crystal; symmetry; case; functional; hole mass (harmonic mean over directions) [m_e]
HfGeO4; Cmmm; +2% biaxial strain in the (001) plane; DFT-PBE; 1.785